harmonic transition-state theory on r2SCAN+rVV10//rev-vdW-DF2 predicts that SiH2N(C(CH3)(NCH(CH3)2))(CH(CH3)2)* → iPr-amd* + SiH2* on the Si-terminated NiSi2(111) surface (iPr-amd: N,N'-diisopropylacetamidinate) (remark: the same calculation in rev-vdW-DF2 missed its lab check on barriers) has a log10 k_fwd (s⁻¹) at 200 °C of 5.3, a log10 k_fwd (s⁻¹) at 300 °C of 6.7, a log10 k_fwd (s⁻¹) at 400 °C of 7.8 and a log10 of the reverse reaction rate per site in s⁻¹ at unit coverages and 300 °C of 6.5.
B3LYP-D4/C-PCM with no outer waters gives Cr(C3H4N2)(H2O)5³⁺ (aq) (octahedral, quartet, ligand bound by 1 ring N, protonated at ring N; ligand, in any protonation state: pyrazole) a d(Cr–N_ring) of 2.009 angstrom, a shortest Cr–OH2 bond length of 1.995 angstrom and a greatest chromium–oxygen bond length to an aqua ligand of 2.018 angstrom.
r2SCAN meta-GGA gives the growth-type intrinsic stacking fault (I1) on (0001) in zinc (Zn) in P6_3/mmc, No. 194 (remark: rough) an expansion normal to the fault plane of -0.11 angstrom.
r2SCAN+rVV10 predicts that Ti on Mo's site beside a vacancy of Te in free-standing monolayer 2H-MoTe2 (remark: not checked against measurements) has a formation energy when neutral (from hcp Ti, bcc Mo and solid Te) of 1.64 eV.
ωB97M-V/SMD//B3LYP-D4 gives the first intermediate in the aqueous cleavage of the Si-O bond of Si(OSiH3)F2-OSiH3 (a cluster model of SiO2) by water (helped by ethylenediamine) (3 further explicit waters, etchant at 1 mol/L, associative path; at this point: adduct) a Si-O Wiberg bond order (bond to the leaving group) of 0.70, an intrinsic atomic orbital partial charge on the central silicon atom of 1.97 e and a leaving-oxygen IAO charge of -1.02 e.
HSE06 hybrid DFT gives eta-Ni3Ti (DFT-r2SCAN optimised crystal structure) a Sharvin conductance per unit area through the (0001) plane of 0.234 ×10¹⁵ S/m², a Sharvin conductance per unit area through the (10-10) plane of 0.163 ×10¹⁵ S/m², a Sharvin conductance per unit area through the (11-20) plane of 0.163 ×10¹⁵ S/m² and a Sharvin conductance per unit area through the (10-11) plane of 0.178 ×10¹⁵ S/m².
r2SCAN-D4//PBE0-D3(BJ) gives the gas-phase reaction Pt(acnac)2 → Pt(acnac) + acnac (acnac: 4-methylamino-3-penten-2-onato) (remark: not checked against measurements) a ΔH_diss(298 K) of the bond of 466.6 kJ/mol.
HSE06 ΔSCF on r2SCAN geometries gives the nearest metal to an H on metal at an O vacancy holding one H (charge -1; with two electrons trapped on metals) in amorphous Ga-Zn oxide (Ga:Zn = 1:5) (remark: not checked against measurements; a learned potential made the glass; without the cell's charged background, about 0.2 eV higher per unit of positive charge; some sites may ionize in a larger cell; most sites are probably less stable than at charge +1) a Zn 2p core-level shift (CLS) averaged over 5 Zn sites and referenced to the mean Zn binding energy in the defect-free film of 0.02 eV, a lower end of the range of Zn 2p binding-energy shifts ΔEb at 5 Zn sites (zero at the Zn mean of the film without defects) of -0.40 eV and a Zn 2p core-level shift (CLS) from the mean Zn 2p BE of the defect-free film, maximum across the 5 sites that are Zn of 0.43 eV.